{"formula": "barium monoxide (BaO)", "sg": "P6₃/mmc", "case": "(101̄0)-oriented surface, slab thickness = 7.8 Å", "xc": "HSE", "theoretical band gap [eV]": 2.6, "observed": "bulk BaO (rocksalt, Fm-3m): band gap = 4.0 eV"}
{"formula": "WCo", "sg": "R3̄m", "case": "(101̄0)-oriented surface, slab thickness = 6.2 Å", "xc": "r²SCAN", "surface energy [J/m2]": 2.8}
{"formula": "Zr₆FeCo₅", "sg": "Cmmm", "xc": "EAM (force field)", "bulk modulus [GPa]": 137}
{"formula": "InSn₂", "sg": "I4/mmm", "case": "(001)-oriented surface, slab thickness = 14.7 Å", "xc": "LDA+SOC", "work function [eV]": 4.3}
{"formula": "InGa₆P₃As₄", "sg": "P1", "case": "neutral gallium monovacancy (site 3 of 6), 28-atom simulation cell", "xc": "r²SCAN", "mean outward shift of the defect site's first shell of neighbours [Å]": -0.196, "largest shift of a host atom [Å]": 0.317}
{"formula": "Ti₃Ni₁₃", "sg": "P6̄m2", "case": "vanadium atom occupying a titanium lattice site (site 1 of 2), x_V = 11.1%", "xc": "GGA-PBEsol", "remark": "doubtful", "net spin moment of the cell [μB]": 5.754}
{"formula": "TiTaPt2Al4", "sg": "Pmm2", "xc": "r²SCAN", "volume [Å³/atom]": 16}
{"formula": "CaZr₂TeO₈", "sg": "Cmmm", "case": "phosphorus atom occupying an oxygen lattice site (next to 1 Ca, 1 Te and 1 Zr), 1 out of 16", "xc": "GGA-PBEsol", "net spin moment of the cell [μB]": 1, "largest spin moment on one atom [μB]": 0.176}
{"formula": "D022 titanium trialuminide", "case": "antimony atom occupying an aluminum lattice site (site 1 of 2), 1 out of 27", "xc": "BEEF-vdW", "remark": "doubtful: it includes the strain energy of another functional's geometry", "substitution energy [eV]": 0.8}
{"formula": "LaYS₂", "sg": "R3̄m", "case": "neutral lanthanum monovacancy, 28-atom simulation cell", "xc": "r²SCAN", "density of states within about 0.4 eV of the Fermi level [states/eV per atom]": 0.418}
{"formula": "Pt₅Ag₃", "sg": "C2/m", "xc": "r²SCAN", "lattice constant a [Å]": 12.22, "lattice constant b [Å]": 2.778, "lattice constant c [Å]": 9.418}
{"formula": "manganese disulfide (MnS₂)", "case": "2D slab", "xc": "PBEsol+DMFT", "largest lasting moment of a d shell in the paramagnet [μB]": 3.162, "largest instantaneous moment of a d shell [μB]": 3.395}